Computed values

Within HSE06 hybrid DFT, C on O's site in monoclinic HfO2 (P21/c) (on the O site with 3 Hf neighbours at a mean 2.08 Å, net spin 1 μB at charge +5 and 0 μB at charge +4) (remark: it has rearranged away from the named sites; one charge is never the lowest (negative U); one vibration describes it poorly; the host also self-traps holes; from an extrapolated curve; such barriers missed their lab check, and real ones can be far lower) is found to have a Marcus barrier for hole capture in charge state +4 of 0.17 eV. A complex of a vacancy on the nitrogen sublattice and a vacancy on the silicon sublattice in beta-Si3N4 (3-fold Si-coordinated N site, mean distance 1.73 Å, total magnetic moment 1 μB for q = 0 and 0 μB for q = -1, metastable configuration for q = -1) was studied in HSE06 hybrid DFT (remark: such barriers missed their lab check, and real ones can be far lower), where its Marcus barrier for hole capture in charge state -1 equals 0.22 eV. A complex of a substitutional silver dopant and interstitial hydrogen in c-Si (net spin moment: 1 μB for charge +1, 2 μB for charge 0) was studied in HISS (remark: the spin is unsure; such barriers missed their lab check, and real ones can be far lower), where its nonradiative electron capture barrier in the Marcus approximation, charge state +1 before capture equals 2.12 eV and its Marcus barrier for hole capture in charge state 0 equals 0.05 eV. Within HSE06 hybrid DFT, a vacancy on the silicon sublattice in alpha-quartz SiO2 (P3221) (net spin moment: 0 μB for charge -2, 1 μB for charge -3) (remark: a lower electronic state was found; an unsure charge correction; other motions may carry the capture; one vibration describes it poorly; from an extrapolated curve; such barriers missed their lab check, and real ones can be far lower) is found to have a Marcus barrier for hole capture in charge state -3 of 0.18 eV. Within HSE06 hybrid DFT, interstitial tantalum in 4H-SiC (net spin moment: 0 μB for charge +3, 1 μB for charge +2) (remark: such barriers missed their lab check, and real ones can be far lower) is found to have a nonradiative electron capture barrier in the Marcus approximation, charge state +3 before capture of 1.47 eV, a classical hole capture barrier at charge +2 from the configuration coordinate diagram of 0.38 eV and a Marcus barrier for hole capture in charge state +2 of 0.26 eV. Mg on Hf's site in HfZrO4 (Pc) (net spin 1 μB at charge -1 and 0 μB at charge -2) was studied in HISS (remark: one charge is never the lowest (negative U); the host also self-traps holes; such barriers missed their lab check, and real ones can be far lower), where its Marcus barrier for hole capture in charge state -2 equals 0.00 eV. Within HSE06 hybrid DFT, a complex of a vacancy on the gallium sublattice and interstitial hydrogen in α-GaN (net spin moment: 1 μB for charge +1, 2 μB for charge 0) (remark: the spin is unsure; may be a broken-symmetry spin state; other motions may carry the capture; such barriers missed their lab check, and real ones can be far lower) is found to have a nonradiative electron capture barrier in the Marcus approximation, charge state +1 before capture of 1.87 eV. Within HSE06 hybrid DFT, a complex of a lattice vacancy and interstitial hydrogen in diamond-cubic Ge (net spin moment: 1 μB for charge -2, 0 μB for charge -3) (remark: less sure for a partly filled level; other motions may carry the capture; such barriers missed their lab check, and real ones can be far lower) is found to have a Marcus barrier for hole capture in charge state -3 of 1.38 eV.